compound  symmetry  method  result
Ru3PtAl4  Pmmm  PET-OMat-S (machine-learned potential)  isotropic shear modulus μ (Hill approximation) 101.7 GPa; E_VRH 259.6 GPa; ν_VRH 0.277; polycrystalline longitudinal elastic wave velocity vl 5.993 km/s; isotropic aggregate VS 3.330 km/s; Debye temperature (elastic) 461.2 K
Ba3HfZrTiO9  P3m1  MACE-MPA-0 (machine-learned potential)  isotropic shear modulus μ (Hill approximation) 91.37 GPa; E_VRH 229.3 GPa; maximum zone-centre phonon frequency ω_max of the modelled cell 753.2 cm-1; ν_VRH 0.255; polycrystalline longitudinal elastic wave velocity vl 6.441 km/s; isotropic aggregate VS 3.694 km/s